Simulation summary

* α-cristobalite SiO₂(101) surface with 4.9 single silanols/nm², etch step (*O)3Si(CF3) + H2O(g) → (*O)2Si(CF3)(OH) + *OH (H2O breaking the Si-O back bond), cell area 1.63 nm²: r2SCAN+rVV10 (remark: charges from the smooth valence density) total Bader charge of the atoms that came from the gas (at the transition state) -0.07 e, total Bader charge of the atoms that came from the gas (with the products adsorbed) -0.08 e
* β-Si₃N₄(0001) surface with 6.0 OH groups and 6.0 NH groups per nm², etch step (*N)2(*NH)SiF + HF(g) → (*N)2SiF2···*NH2 (HF adding across the Si-N back bond (to *NH)), cell area 1.50 nm²: r2SCAN+rVV10 (remark: the surface is metastable, as it has a lower form; charges from the smooth valence density) total Bader charge of the atoms that came from the gas (at the transition state) -0.28 e, total Bader charge of the atoms that came from the gas (with the products adsorbed) -0.34 e